{"compound": "orthorhombic MgNi4Th6N11", "space_group": "Immm, No. 71", "method": "r²SCAN+rVV10", "formation energy from the elements [eV/atom]": -1.27}
{"compound": "NaSc2Ti4Nb4N11", "space_group": "P-3m1", "system": "(0001) surface", "method": "DFT-r2SCAN", "oxygen adsorption energy calculated with the r²SCAN functional [eV]": 0.45}
{"compound": "orthorhombic Ni2B", "space_group": "Fddd, No. 70", "system": "slab: large", "method": "DFT-r2SCAN", "nitrogen adsorption energy calculated with the r²SCAN functional [eV]": -0.62, "oxygen adsorption energy calculated with the r²SCAN functional [eV]": -0.65, "nitrogen adsorption energy minus oxygen adsorption energy with the r2SCAN meta-GGA functional [eV]": 0.03}
{"compound": "rhombohedral Y2Mn3Te3O18", "space_group": "R-3c, No. 167", "method": "DFT-HSE06", "bandgap calculated with spin–orbit coupling (SOC) [eV]": 4.19}